{"compound": "(11-20) ordered MgSe0.5Te0.5 surface", "space_group": "P3m1", "system": "thickness t = 13.2 Å", "method": "PBEsol+D3(BJ)", "ionization potential (IP) [eV]": 5.82}
{"compound": "(110) Al2As3Ga surface", "space_group": "Cmc2_1", "system": "thickness t = 12.0 Å", "method": "HSE06", "ionization potential (IP) [eV]": 5.74}
{"compound": "(110) BrF2HgRb surface", "space_group": "P2_1/m", "system": "thickness t = 15.6 Å", "method": "LDA", "ionization potential (IP) [eV]": 6.67}
{"compound": "(11-20) Li2Na2P2Sr surface", "space_group": "R-3m", "system": "thickness t = 6.6 Å", "method": "rev-vdW-DF2", "ionization potential (IP) [eV]": 3.69}
{"compound": "Hf2S8SnZr", "space_group": "C2/m", "system": "2D sheet, 3L", "method": "HSE12", "ionization potential (IP) [eV]": 7.38}
{"compound": "(001) cotunnite lead chloride surface", "system": "thickness t = 19.9 Å", "method": "HSE06", "ionization potential (IP) [eV]": 7.77}
{"compound": "As2Ge2Sr", "system": "v_Ge (q = 0) in a sheet, periodic cell with 35 atoms", "method": "HSE06", "remark": "doubtful", "ionization potential (IP) [eV]": 5.12}
{"compound": "(11-20) ordered AlP0.2As0.2Sb0.6 surface", "space_group": "R3m", "system": "thickness t = 8.4 Å", "method": "r²SCAN", "ionization potential (IP) [eV]": 5.31}
{"compound": "In4AlN3P2", "space_group": "R3m", "system": "(11-20) surface, 7.3 Å film", "method": "r²SCAN", "ionization potential (IP) [eV]": 5.27}
{"compound": "Tl2ZnF4", "space_group": "I4/mmm", "system": "(001) surface, 6.9 Å film", "method": "PBEsol", "ionization potential (IP) [eV]": 6.08}
{"compound": "(100) Be2P2Ra surface", "space_group": "I4/mmm", "system": "thickness t = 5.6 Å", "method": "BEEF-vdW", "ionization potential (IP) [eV]": 4.07}
{"compound": "(11-20) ordered Ga0.25Al0.75P0.75As0.25 surface", "space_group": "P3m1", "system": "thickness t = 3.9 Å", "method": "PBEsol", "ionization potential (IP) [eV]": 5.88}